Computed values

We ran LDA on Pt4Hg in R-3m and found that its density of states within about 0.2 eV of the Fermi energy is 1.290 states/eV per atom. When ilmenite-type MgGeO$_3$ in R$\bar{3}$ is calculated with r2SCAN, the D$_{calc}$ is 4.964 g/cm³, the mean nearest-neighbour (NN) spacing is 1.894 angstrom, the a is 4.943 angstrom, the lattice parameter c is 13.75 angstrom and the mean Mg-site bond distance (CN = 3) is 2.019 angstrom. Measurements on it find a density of 4.97 g/cm³ (ilmenite) and a = 4.933, c = 13.734 Å (ilmenite type, high-pressure phase). When orthorhombic TiSi$_3$C$_4$ in Amm2 (-2% biaxial strain in the (001) plane) is calculated with r2SCAN (remark: without LO-TO splitting), the highest phonon wavenumber at q = 0 (without LO–TO splitting) is 852 cm-1. We ran rVV10 on LaSc2Br3At6 in Cm and found that its theoretical lowest direct bandgap is 0.954 eV. We ran PBEsol on tetragonal CuTiZr in I4mm (remark: without LO-TO splitting) and found that its highest phonon wavenumber at q = 0 (without LO–TO splitting) is 262 cm-1. We ran PBEsol+D3(BJ) on monoclinic ZnSiPSb in Cc (-1.5% biaxial strain in the (001) plane) and found that its elastic strain energy is 3.443 meV/atom and its average in-plane stress (tensile positive) is -1.732 GPa. We ran r²SCAN+rVV10 on trigonal RuSF in P3m1 and found that its net magnetization is 0.28 Bohr magnetons per atom. When orthorhombic ZnSiO$_3$ in Amm2 is calculated with PBEsol (remark: without LO-TO splitting), the highest phonon wavenumber at q = 0 (without LO–TO splitting) is 980 cm-1.